Simulation summary

| crystal | space group | case | method | remark | result |
|---|---|---|---|---|---|
| Cu₃GeLa₂ | Pmm2, orthorhombic | on the lattice of La2Zn3Ge | PBEsol | - | average DOS within approximately ±0.2 eV of the Fermi level 0.673 states/eV per atom; ħω_p (directional average) 2.990 eV; direction-averaged ρλ 20.78 10⁻¹⁶ Ω m² |
| ScAuTe2 | R-3m | - | PBEsol | - | bulk modulus 42 GPa |
| S₆Sn₃Te₂Ti | P3m1, trigonal | - | optB88-vdW | - | formation energy per atom -0.57 eV atom⁻¹ |
| C11b Cr2Al | I4/mmm | +2% uniaxial strain along [100] | r²SCAN | without LO-TO splitting | top zone-centre optical mode 398 cm⁻¹ |
| rock-salt CsF | Fm-3m | +1.6% uniaxial strain along [001] | r²SCAN | - | average electron effective mass 0.42 m₀ |
| ZnAl2GeO6 | R3 | on the lattice of ZnAl2SnO6 | r²SCAN | - | frequency of the lowest Γ-point optical mode (negative values denote imaginary frequencies) 107.3 cm⁻¹; orientationally averaged electronic relative permittivity εr,∞ 3.663; n∞ (orientational average) 1.914; linear birefringence (e-ray index minus o-ray index) -0.042 |
| BaCaHgSb₂ | Cmc2₁, orthorhombic | - | PBE0 | - | calculated lowest direct bandgap 1.201 eV |
| O1-NiO₂ | - | - | optPBE-vdW | - | calculated bandgap energy 0.80 eV |
| F₂La₂O₆SeTe | P1, triclinic | - | r²SCAN | - | orientationally averaged electronic relative permittivity εr,∞ 2.965; n∞ (orientational average) 1.722 |
| FeNiPt₂ | C2/m, monoclinic | - | HISS | doubtful: it relaxed to a cell whose proportions differ from the given one's by over 8% | calculated bandgap energy 0.00 eV |
| Hf2Ta3NbC4 | C2 | - | r²SCAN | - | ρ 12.59 g/cm3; ⟨dNN⟩ 2.197 Å; a-axis length 5.402 Å; b-axis lattice constant 9.845 Å; unit cell dimension c 5.401 Å; conventional-cell β 107.0 ° |
| GeLaZr | P4/nmm, tetragonal | - | PBEsol | - | ħω_p (directional average) 2.857 eV; in-plane Drude plasma frequency 3.138 eV; ωp ∥ c 2.192 eV; direction-averaged ρλ 14.91 10⁻¹⁶ Ω m²; product of resistivity and electron mean free path in the ab plane 12.38 10⁻¹⁶ Ω m²; (ρλ)_c 25.23 10⁻¹⁶ Ω m² |